Computed values

| Crystal | Symmetry | Theory | Result |
|---|---|---|---|
| Na2InCrS4 | No. 10 | r2SCAN | nearest-neighbour Cr–S distance 2.47 Å; nearest-neighbour In–S distance 2.61 Å; nearest-neighbour Na–S distance 2.80 Å |
| C15H5BBr2Cl4F2N2O | P-1 | r2SCAN+rVV10 | average Bader charge of C 0.24 e; average Bader charge of H 0.07 e; average Bader charge of B 2.44 e; average Bader charge of O -1.20 e; average Bader charge of N -1.48 e; average Bader charge of Br 0.05 e |
| BaY2Te4 | No. 63 | r2SCAN+rVV10 | nearest-neighbour Y–Te distance 2.98 Å; nearest-neighbour Ba–Te distance 3.39 Å |
| HfBe | No. 63 | r2SCAN | Hf 5d partial density of states at the Fermi level per eV per Hf atom 1.19 |